Calculated properties

Q: What does DFT (r2SCAN) give for the chlorine-on-oxygen substitutional defect in amorphous indium-gallium-zinc oxide (In:Ga:Zn molar ratio of 4:1:1) (charge +1, as a chloride ion, with Cl bonded to In at 2.53 Å, In at 2.63 Å, In at 2.74 Å, In at 2.81 Å) (remark: a learned potential made the glass)?
A: The highest harmonic wavenumber of the defect's atoms, with the host held is 273 cm-1 and the Bader charge of that Cl is -0.66 e.

Q: What does DFT (r2SCAN) give for oxygen interstitial defect in a-Ga-Zn-O, Ga/Zn = 1/1 (charge -2, as an oxide ion, with O bonded to Ga at 1.85 Å, Ga at 1.89 Å, Ga at 1.91 Å) (remark: a learned potential made the glass)?
A: The highest harmonic wavenumber of the defect's atoms, with the host held is 712 cm-1 and the Bader charge of that O is -1.31 e.